Calculated properties

[r2SCAN] C15 HfW2 [Fd-3m, No. 227]: E_ads of H2O (r2SCAN) = -1.12 eV, E_ads of NH3 (r2SCAN) = -1.56 eV, E_ads(H2O) − E_ads(NH3) (r2SCAN) = 0.438 eV
[r2SCAN] Pd3S2 [R32, No. 155]: volume = 17 Å^3/atom
[r2SCAN+rVV10] NaCuTe2 [P21/c, No. 14]: formation energy = -0.4 eV per atom
[the study of a defect (r2SCAN+rVV10, against HSE06's band edges)] Ca2Bi10O17 [P1, No. 1], copper in an interstitial position: mid-gap defect formation energy in the most favourable chemical-potential limit = 0.68 eV, Cu_i formation energy (EF at midgap, elemental Cu reference) = 0.68 eV
[HSEsol] Ag16Ga7Al8BSe32 [I-4, No. 82]: volume = 24 Å^3/atom
[r2SCAN+rVV10] Si3Te2S [P-3m1]: mass per unit volume = 4.77 g cm⁻³, energy above the lowest-energy combination of other phases = 474 meV/atom, E_coh = 3.52 eV per atom, DOS at the Fermi level = 0.10 per eV per atom
[HSE06, as a correction to r2SCAN+rVV10] AgAlSnSe4(110) surface [I-4, No. 82]: ionisation energy calculated with HSE06 = 6.22 eV, HSE06 electron affinity = 4.06 eV
[HSE06, as a correction to r2SCAN+rVV10] CdAsP(100) surface [Pna21, No. 33]: ionisation energy calculated with HSE06 = 4.94 eV, electron affinity χ of the lowest-energy surface calculated with HSE06 = 2.94 eV
[r2SCAN] Ag2HgGeSe2S2 [C2, No. 5]: K0 = 48 GPa
[HSEsol] BiSc15Mo8O48 [Fmm2, No. 42]: volume = 12 Å^3/atom
[derived from HSE06, and from the study of doping limits (r2SCAN, against HSE06's band edges)] AuPO4 [C2/c, No. 15]: separation of the n-type and p-type Fermi-level pinning energies = 3.86 eV
[band alignment in G0W0 (on r2SCAN's bands)] Li2In2SiS6(010) surface [Cc, No. 9]: G₀W₀ ionisation potential (IP) = 8.01 eV, depth of the G0W0 quasiparticle conduction band edge below the vacuum level = 4.15 eV
[r2SCAN] SmFe2SiC [Cmcm]: formation energy = -0.4 eV per atom
[r2SCAN] Zr2N [P42/mnm, No. 136], species: O2: energy released on O2 uptake = 11.15 eV per molecule, O2 uptake by weight in the first reaction step = 8.1 %
[r2SCAN] ordered InTe0.5Se0.5 [P-6m2, No. 187]: magnetic moment per atom = 0.0 Bohr magnetons per atom
[PBEsol] SrSc2O4 [Pnma]: shear modulus = 87 GPa, E-modulus = 220 GPa
[r2SCAN] double perovskite Ba2ScNbO6: depth of the in-gap state of the self-trapped hole = 1.27 eV, STH binding energy = 0.33 eV, depth of the small hole polaron state localised on oxygen = 1.27 eV
[r2SCAN] Tm3As2S [Immm, No. 71]: formation energy = -2.0 eV per atom
[r2SCAN] Y2Ir2Si [C2/c, No. 15], nitrogen in an interstitial position: change in total magnetization of the cell upon insertion of one N atom = 0.00 Bohr magnetons
[r2SCAN] Ni2B(111) surface [I4/mcm, No. 140], non-spin-polarized: surface energy per unit area = 2.6 J/m^2
[r2SCAN] SrAuSi3 [I4mm, No. 107]: magnetic moment per atom = 0.0 Bohr magnetons per atom
[r2SCAN+rVV10] AgHg24Zn7Se32 [I-42m, No. 121]: shear modulus = 13 GPa, E-modulus = 37 GPa
[HSE06] Ag2CuAsS4 [I-4, No. 82]: theoretical band gap = 1.3 eV
[the study of a defect (r2SCAN, against HSE06's band edges)] ZnH2C4O4 [C2/c, No. 15], gold dopant on a zinc site: mid-gap defect formation energy in the most favourable chemical-potential limit = 3.24 eV
[r2SCAN+rVV10] Ca2Au2Bi(210) surface [P4/mbm, No. 127]: work function = 4.0 eV
[r2SCAN] CaNb8O14 [Pbam, No. 55]: magnetic moment per atom = 0.0 Bohr magnetons per atom
[HSE06] Sr9Sn3O2 [P-3m1, No. 164]: theoretical band gap = 0.3 eV
[the study of doping limits (r2SCAN, against HSE06's band edges)] MgZn2Se3 [Imm2, No. 44]: E_pin(p-type) − E_VBM = -0.13 eV, n-type Fermi-level pinning position below the conduction band edge = -0.11 eV, larger of the doping-limit offsets EC − E_lim(n) and E_lim(p) − EV = -0.11 eV
[r2SCAN] Li2IrIn [F-43m, No. 216]: mass per unit volume = 8.68 g cm⁻³, energy above the lowest-energy combination of other phases = 35 meV/atom, E_coh = 3.49 eV per atom, DOS at the Fermi level = 0.29 per eV per atom
[r2SCANh] Na2CrF4 [P21/c, No. 14]: formation energy = -3.0 eV per atom
[r2SCAN] TiRh2Sn2 [Pmmn, No. 59] (remark: the magnetic order is undecided): highest magnetic moment on any atom = 0.25 Bohr magnetons, magnetic polarization J = 0.04 T, modulus of the electron spin polarization P(EF) = 1 %, lowest energy among non-FM spin configurations, referenced to FM = 1 meV per magnetic atom
[r2SCAN] beta-Sr2GeN2: mass per unit volume = 4.87 g cm⁻³, energy above the lowest-energy combination of other phases = 7 meV/atom, E_coh = 4.22 eV per atom, DOS at the Fermi level = 0.05 per eV per atom